With r²SCAN, we obtain for hexagonal Ti3Rh2Sn3 (space group P-62m) an EFG Vzz (Ti) of 4.49 ×10²¹ V/m², an EFG asymmetry parameter η at the Ti site of 0.14, a magnitude of e²qQ/h at the Ti site of 26.8 MHz, a highest-frequency Ti NQR line of 5.73 MHz, an EFG Vzz (Rh) of 1.86 ×10²¹ V/m² and an EFG asymmetry parameter η at the Rh site of 0.05.
With r²SCAN, we obtain for tetragonal Sr2Ag3InAl4 (space group P-4m2) an EFG Vzz (Sr) of 2.69 ×10²¹ V/m², an EFG asymmetry parameter η at the Sr site of 0.38, a magnitude of e²qQ/h at the Sr site of 19.9 MHz, a highest-frequency Sr NQR line of 3.27 MHz, an EFG Vzz (In) of -6.78 ×10²¹ V/m² and an EFG asymmetry parameter η at the In site of 0.00.
With r²SCAN, we obtain for tetragonal Cu2MnInS4 (space group I-42m) an EFG Vzz (S) of 5.16 ×10²¹ V/m², an EFG asymmetry parameter η at the S site of 0.13, a magnitude of e²qQ/h at the S site of 8.66 MHz and a highest-frequency S NQR line of 4.34 MHz.
With r²SCAN+rVV10, we obtain for HgCd3Te4 (space group P-43m) an EFG Vzz (Hg) of 0.00 ×10²¹ V/m², an EFG Vzz (Cd) of -0.186 ×10²¹ V/m², an EFG asymmetry parameter η at the Cd site of 0.00, an EFG Vzz (Te) of 7.66 ×10²¹ V/m² and an EFG asymmetry parameter η at the Te site of 0.00.